Simulation summary

We ran r2SCAN on HSE06 geometries on a Re-on-Ga substitution in gallium nitride (GaN) (charge +1, spin 1/2, about Cs symmetry, nucleus: Ga with 4 N at 1.94 to 1.97 Å, 3.34 Å from the atom with the most spin) and found that its quadrupole coupling eQVzz/h of ⁶⁹Ga is -4.10 MHz and its net spin on the atom (in its Voronoi cell) is 0.001 electrons.
When an Ir-on-Ga substitution in monoclinic gallium oxide (charge +1, spin 1/2, on the Ga site with 6 O at a mean 2.00 Å, about Cs symmetry, nucleus: Ga with 4 O at 1.82 to 1.88 Å, 3.37 Å from the atom with the most spin, mean of 2 alike) is calculated with r2SCAN on HSE06 geometries (remark: the sign means little, as η is near 1), the quadrupole coupling eQVzz/h of ⁶⁹Ga is -20.9 MHz.